compound; space group; theory; electronic density of states at the Fermi level N(E_F) [per eV per atom]
Ti3IrAl2N; Fd-3m; r2SCAN; 0.47
Ta₂Cr₂CoNi; Amm2; r2SCAN; 0.96
La2MgCo; C2/m; r2SCAN; 0.79
Ta4Nb3V; P4/mmm; r2SCAN; 1.19